Task: estimate the r2SCAN+rVV10 result for one CO2 molecule on free-standing monolayer h-BN with a ten-atom hole (two fused rings) whose 8 rim atoms each carry one H (TS geometry for translocation, relaxed defect not the same on both sides, one termed the upper side) (remark: within the noise).
Answer: harmonic wavenumber of the guest with the sheet held still (6th highest mode) 92 cm-1, harmonic wavenumber of the guest with the sheet held still (7th highest mode) 30 cm-1, harmonic wavenumber of the guest with the sheet held still (8th highest mode) 22 cm-1 and imaginary wavenumber along the path with the sheet held still 65 cm-1

Q: What does rev-vdW-DF2 give for the reaction Ru(cymene)(tmm)(g) + 14 (CH3)2NNH2(g) → Ru(s) + 14 CH3NCH2(g) + 14 HCN(g) + 24 H2(g) (cymene: p-cymene, tmm: trimethylenemethane) (remark: this method missed its lab check, putting depositions too far uphill)?
A: The electronic reaction energy is 26.58 eV, the reaction free energy with each gas at 1 bar (200 °C) is -6.05 eV, the reaction free energy with each gas at 1 bar (300 °C) is -11.40 eV and the reaction free energy with each gas at 1 bar (400 °C) is -16.83 eV.

Q: What does DD-PBE0 on HSE06 geometries give for a substitutional La impurity at the Zr site (LaZr) in ordered Hf0.5Zr0.5O2 (Pc, #7) (polar orthorhombic phase, Hf and Zr in alternate (001) planes, charge +1, spin 1, about C1 symmetry, nucleus: Zr with 7 O at 2.02 to 2.28 Å, 6.76 Å from the atom with the most spin) (remark: a lower, rearranged state exists; the defect's images may have set the spin's place)?
A: The quadrupole coupling eQVzz/h of ⁹¹Zr is 35.3 MHz and the net spin on the atom (in its Voronoi cell) is -0.012 electrons.

Q: What does RPBE + transition-state theory with r2SCAN vibrations give for V_Zr-V_Si divacancy in SiZr (Cmcm, #63) (remark: the same calculation in r2SCAN missed its lab check on diffusion in compounds)?
A: The log10 of the defect's own diffusion coefficient in cm²/s at 300 °C (along c) is -18.2.